Compound, Space group, Functional, Result
monoclinic C8H12Cl4N4Sn, No. 14, r2SCAN+rVV10, nearest neighbours (N–H) 1.02 Å; nearest neighbours (C–H) 1.08 Å; nearest neighbours (C–N) 1.32 Å; nearest neighbours (C–Cl) 1.69 Å; nearest neighbours (Sn–C) 2.13 Å; nearest neighbours (H–Cl) 2.50 Å
cubic Ag7 Ba1 F12, No. 204, r2SCAN meta-GGA, formation energy -1.7 eV per atom
triclinic C4H16N2O10, No. 2, r2SCAN + SOC, valence spin splitting 0.00 meV; valence spin splitting coefficient α 0.00 eV Å; conduction spin splitting 0.00 meV; conduction spin splitting coefficient α 0.00 eV Å
monoclinic Cu2 Ge1 S4 Sr1, No. 5, r2SCAN shifted to the HSE06 gap, refractive index at long wavelengths 2.45; electronic permittivity 5.99; refractive index at 589 nm 2.63; birefringence at long wavelengths 0.282; birefringence at 589 nm 0.372; onset of direct absorption at 1 per μm 2.87 eV
hexagonal C1 Ca1 Ni3 Zn1, No. 191, r2SCAN meta-GGA, mean Bader basin volume (Ca) 12.6 Å³; mean Bader basin volume (Ni) 13.1 Å³; mean Bader basin volume (Zn) 14.9 Å³; mean Bader basin volume (C) 8.6 Å³
Mn2(PO4)(P2O7), P-1, r2SCAN+U shifted to the HSE06 gap, refractive index at 589 nm (at 43° from a) 1.84; refractive index at 589 nm (at 45° from b) 2.25; refractive index at 589 nm (at 21° from c) 2.58
monoclinic Na2 S4 Sb1 Sm1, No. 10, r2SCAN meta-GGA, volume 23 Å³ per atom
orthorhombic Br2 Dy1 Gd1 S2, No. 25, r2SCAN+rVV10 shifted to the HSE06 gap, refractive index at 589 nm (along a) 2.24; refractive index at 589 nm (along b) 2.29; refractive index at 589 nm (along c) 2.13
orthorhombic Ag1 Na2 Pu1 Sb2, No. 26, r2SCAN+rVV10, states at Fermi level with spin-orbit coupling 0.11 per eV per atom
orthorhombic Cu3 Ga2 Pt3, No. 47, r2SCAN meta-GGA, states at the Fermi level per eV per atom of its element (Pt 5d) 0.18; states at the Fermi level per eV per atom of its element (Cu 3d) 0.12; states at the Fermi level per eV per atom of its element (Ga 4s) 0.029; states at the Fermi level per eV per atom of its element (Ga 4p) 0.27
monoclinic In2 Mg8 Sn1, No. 12, r2SCAN meta-GGA, unscreened plasma energy of free electrons 6.57 eV; least unscreened plasma energy over polarisations 6.46 eV; lowest plasmon 11.66 eV; plasmonic quality −ε1/ε2 at 633 nm 1.4; sunlight absorbed by an opaque piece 17 %; daylight through a 10 nm film 16 %
LaIr6Si4, P-6m2, r2SCAN meta-GGA, shear modulus 115 GPa; Young's modulus 300 GPa; Poisson ratio 0.30; density 14.1 g/cm³; hydrostatic bulk modulus 251 GPa; universal anisotropy index 0.04
orthorhombic Co1 Fe1 Ru1 V1, No. 47, r2SCAN meta-GGA, mean Bader charge (V) 1.06 e; mean Bader charge (Fe) 0.34 e; mean Bader charge (Co) -0.37 e; mean Bader charge (Ru) -1.03 e
rhombohedral K1 O8 Os1 P2, No. 148, r2SCAN meta-GGA, electron mass (in the ab plane) 3.5 m_e
monoclinic Be1 Cs2 O2, No. 12, r2SCAN meta-GGA, r2SCAN gap without the coupling 2.99 eV
monoclinic Li4 O6 Ru1 Si1, No. 5, r2SCAN shifted to the HSE06 gap, refractive index at long wavelengths 2.06; electronic permittivity 4.24; refractive index at 589 nm 2.36; birefringence at long wavelengths 0.185; birefringence at 589 nm 0.274; onset of direct absorption at 1 per μm 2.01 eV